Computed values

r²SCAN predicts that O bound to the Co vacancy in CoAl intermetallic in Pm3̄m (O next to 1 Co and 4 Al) (remark: run without spin, though r2SCAN would give the crystal moments) has a closest O-Co contact of 1.90 Å, a closest O-Al contact of 1.95 Å and a d(O–V_Co) with the vacancy at the nearest ideal Co site of 1.15 Å.